acid hydrolysis of the Si–O bond in the low-k organosilicate cluster model Si(CH3)2F-OSiH3 by aqueous H3O⁺, 1 M etchant, 3 more waters treated explicitly, associative channel / PBE0-D3(BJ)/SMD//B3LYP-D4 (remark: this method missed its lab check; a structure keeps a stray imaginary mode; probably too high, as the hydronium must stay beside the bond) / G(adduct intermediate) − G(separated reactants) at 25 °C: 84.8 kJ/mol / ΔG_TS2 relative to the free reactants (Si-O breaking, T = 25 °C): 85.2 kJ/mol
HF2⁻-induced splitting of the B–O bond in the borosilicate glass model BF2-OSi(OH)3 under aqueous conditions, 1 M etchant, 3 more waters treated explicitly, associative channel / ωB97M-V/SMD//B3LYP-D4 (remark: this method missed its lab check) / G(adduct intermediate) − G(separated reactants) at 25 °C: -70.3 kJ/mol / ΔG of the product complex vs. separated reactants (25 °C): -84.9 kJ/mol